{"formula": "boron-doped wurtzite GaN (8.33% of cation sites)", "case": "biaxially strained (+3%) (0001) film, single Ga44B4N48 SQS, coherent polarization reversal through the layered hexagonal phase", "xc": "HSE06 on r2SCAN+rVV10 geometries", "remark": "not checked against measurements", "transition-state energy for polarization switching, relative to the initial polar state [meV per formula unit]": 386.5}
{"formula": "P at the Rh Σ11 (113) symmetric tilt GB with [1-10] tilt axis (fcc)", "case": "solute at the most compressed Rh site of the GB, 1 atom per 0.84 nm²", "xc": "r2SCAN", "remark": "this method missed its lab check", "energy change on moving the solute from a substitutional site in bulk Rh to the segregation site [eV]": -0.05}
{"formula": "amorphous In-Zn oxide (In:Zn = 1:3)", "case": "Zn atom (neighbours O at 1.95, 1.98 and 2.01 Å; H at 1.78 and 1.86 Å; nearest metal Zn at 2.94 Å; 1.78 Å from the defect) at an O vacancy holding two H (charge +1; as two H on metals; the missing O was bonded to 1 In and 3 Zn; nearest metals Zn at 1.9 Å, Zn at 2.1 Å, Zn at 2.2 Å, In at 2.4 Å and Zn at 3.0 Å)", "xc": "r2SCAN", "remark": "a learned potential made the glass; the structure isn't a minimum in HSE06; the isotropic part lacks core polarization; this form is never the stable one in HSE06", "contact hyperfine coupling to the Zn-67 nucleus [MHz]": -31.0, "smallest-magnitude principal component of the zinc-67 hyperfine interaction [MHz]": -19.4, "intermediate-magnitude principal value of the ⁶⁷Zn hyperfine tensor [MHz]": -30.6, "largest-magnitude principal value of the ⁶⁷Zn hyperfine tensor [MHz]": -43.1}
{"formula": "HfO2(-111) (monoclinic, hydroxylated, 2.3 terminal OH nm⁻² + 2.3 bridging OH nm⁻²)", "case": "C atom (bonded to 3 H and N; one of 4 alike) of intact adsorbed SiMe2(NMe2)2, surface coverage 0.76 nm⁻²", "xc": "PBEsol ΔSCF on r2SCAN+rVV10 geometries", "remark": "not checked against measurements", "C 1s photoemission peak shift on the binding-energy scale, taking C coordinated to 3 H and one N in vapor-phase SiMe2(NMe2)2 as zero [eV]": -0.57}
{"formula": "gaseous 2,2,2-trifluoroethanol (CF3CH2OH)", "case": "C atom (bonded to 2 H, O and C), isolated molecule", "xc": "r2SCAN on r2SCAN+rVV10 geometries", "C Bader charge (ground state) [e]": 0.60, "atoms-in-molecules (AIM) charge on C with the core vacancy present and its charge counted [e]": -0.53}
{"formula": "platinum dibismuthide", "sg": "Pbca", "case": "structure optimized with r2SCAN, axes chosen so that c > b > a", "xc": "HSE06 + Boltzmann transport with a constant mean free path", "remark": "not checked against measurements; without dispersion, so weakly bound layers or chains may lie too far apart", "transverse ordinary magnetoresistance Δρ/ρ0 (three-axis mean, B × mean free path = 100 T·nm) [%]": 4.6, "transverse ordinary magnetoresistance Δρ/ρ0 (three-axis mean, B × mean free path = 1000 T·nm) [%]": 120, "orbital magnetoresistance with field parallel to current (average of three axes, B times mean free path = 100 T nm) [%]": 1.8, "orbital magnetoresistance with field parallel to current (average of three axes, B times mean free path = 1000 T nm) [%]": 24}
{"formula": "IGZO", "sg": "P2/m", "case": "Sn_In-O_i associate, row-ordered Ga/Zn, charge state +1, at the In site coordinated by 6 O (2.15–2.21 Å) and the O site coordinated by 1 Ga (1.94 Å) and 3 In (2.21–2.23 Å)", "xc": "r2SCAN", "remark": "such values missed their lab check", "initial-state O 1s ΔBE referenced to the defect-free host (1 atom, distance to defect center 3.2 Å, algebraic minimum over 2 nonequivalent sites at that distance) [eV]": 0.31, "initial-state ΔEB(O 1s) w.r.t. perfect crystal (one atom at r = 3.2 Å from defect center, higher-valued of 2 site types at this r) [eV]": 0.48, "O 1s EB(defective) − EB(pristine) in the initial-state picture for an atom 3.5 Å from the defect centre [eV]": 0.76, "initial-state O 1s ΔBE referenced to the defect-free host (1 atom, distance to defect center 3.7 Å, algebraic minimum over 2 nonequivalent sites at that distance) [eV]": 0.16, "initial-state ΔEB(O 1s) w.r.t. perfect crystal (one atom at r = 3.7 Å from defect center, higher-valued of 2 site types at this r) [eV]": 0.25, "O 1s EB(defective) − EB(pristine) in the initial-state picture for an atom 4.1 Å from the defect centre [eV]": 0.19}
{"formula": "scandium-doped wurtzite GaN (41.7% of cation sites)", "case": "cell and ions relaxed to zero stress, one Ga28Sc20N48 SQS cell, single ferroelectric domain", "xc": "LDA", "remark": "not checked against measurements", "elastic constant C11 [GPa]": 278, "elastic constant C12 [GPa]": 149, "elastic constant C13 [GPa]": 135, "elastic constant C33 [GPa]": 196, "elastic constant C44 [GPa]": 74}